Q: What does GGA-PBEsol give for Cu2SiTe3 in Imm2, No. 44?
A: The E_form is -0.04 eV/atom.

Task: estimate the r2SCAN+D3(BJ) result for CdZn3O4 in Amm2, No. 38 (remark: doubtful: it includes the strain energy of another functional's geometry).
Answer: E_form -1.48 eV/atom

In experiments on HgTe (F-43m), the formation enthalpy is -33.9 kJ/mol (298 K).
Q: What does PET-OMat-S+D3(BJ) (machine-learned potential) give for HgTe in Pnma?
A: The E_form is -0.07 eV/atom.

Task: estimate the r2SCAN meta-GGA result for LaSc2RhZn2 in I4mm, No. 107.
Answer: E_form -0.51 eV/atom

Task: estimate the vdW-DF-cx result for Al7P2As5 in R3m, No. 160 (remark: doubtful: it includes the strain energy of another functional's geometry).
Answer: E_form -0.51 eV/atom

Task: estimate the GGA-PBEsol result for NaCa2AsO in P4/mmm, No. 123.
Answer: E_form -1.69 eV/atom

Task: estimate the r2SCAN meta-GGA result for TaNiAl2 in P4/mmm, No. 123.
Answer: E_form -0.50 eV/atom

Q: What does GGA-PBEsol give for Ge5Si3 in R3m, No. 160?
A: The E_form is 0.02 eV/atom.

Q: What does PET-MAD-S 1.6 (machine-learned potential) give for LiSr2CuBi2 in P-6m2?
A: The E_form is -0.81 eV/atom.

Q: What does r2SCAN meta-GGA give for Ca2CrO4 in I4/mmm, No. 139?
A: The E_form is -2.83 eV/atom.

Q: What does r2SCAN+D3(BJ)-ATM+SOC give for Sr2PdAl in R3m, No. 160?
A: The E_form is -0.47 eV/atom.

Task: estimate the HSE06 hybrid DFT result for Ti4GaC2Se in P-6m2.
Answer: E_form -1.05 eV/atom

Task: estimate the MS2 result for half-Heusler LiAlGe.
Answer: E_form -0.32 eV/atom

Task: estimate the r2SCAN meta-GGA result for NaCdP in F-43m, No. 216.
Answer: E_form -0.42 eV/atom

Task: estimate the RPA@r2SCAN result for Sn2InN in R3m, No. 160.
Answer: E_form 0.30 eV/atom

Q: What does r2SCAN+rVV10 give for BaCu2Si in R-3m?
A: The E_form is -0.29 eV/atom.